{"compound": "BiSbSeTe2", "system": "P substituting for Se in a sheet, 1 in 4", "method": "PW91", "E_vac − E_F [eV]": 5.15}
{"compound": "trigonal HfTe2", "space_group": "P-3m1, #164", "system": "2D slab, N = 4 layers", "method": "vdW-DF-cx", "E_vac − E_F [eV]": 4.89}
{"compound": "delta-TiN(110) surface", "system": "thickness t = 4.5 Å", "lab value": "TiN (Fm-3m): work function 4.5 eV", "method": "DFT (PBEsol)", "E_vac − E_F [eV]": 3.16}
{"compound": "D024 TiPd3(0001) surface", "system": "thickness t = 6.8 Å", "method": "DFT (PBE)", "E_vac − E_F [eV]": 4.93}
{"compound": "hexagonal Cu3Ga(0001) surface", "space_group": "P63/mmc, #194", "system": "thickness t = 8.5 Å", "method": "DFT (PBE)", "E_vac − E_F [eV]": 4.71}
{"compound": "hcp Co", "space_group": "P63/mmc", "system": "(0001) surface, 17.8 Å film", "lab value": "work function 5.2 eV (single crystal, (0001) face, angle-resolved photoemission)", "method": "PBE+D2", "E_vac − E_F [eV]": 5.02}
{"compound": "ScInN2", "space_group": "P4/mmm", "system": "(110) surface, 4.6 Å film", "method": "DFT (PBE)", "E_vac − E_F [eV]": 3.92}
{"compound": "orthorhombic TaNb2C3(010) surface", "space_group": "Immm, #71", "system": "thickness t = 6.7 Å", "method": "DFT (PBEsol)", "E_vac − E_F [eV]": 3.62}
{"compound": "MgCuAl2", "system": "(001)-cut slab, approximately 7 Å thick, with Tl on the outermost Al sites", "method": "DFT (PBEsol)", "E_vac − E_F [eV]": 4.20}
{"compound": "monoclinic TiVS4", "space_group": "P2/m, #10", "system": "2D slab, N = 2 layers", "method": "DFT-LDA", "remark": "doubtful", "E_vac − E_F [eV]": 5.85}
{"compound": "orthorhombic Pt2GeSi(010) surface", "space_group": "Pmc21, #26", "system": "thickness t = 12.2 Å", "method": "DFT (PBEsol)", "E_vac − E_F [eV]": 4.63}
{"compound": "monoclinic WMoSi4(100) surface", "space_group": "C2/m, #12", "system": "thickness t = 11.7 Å", "method": "DFT (PBEsol)", "E_vac − E_F [eV]": 4.52}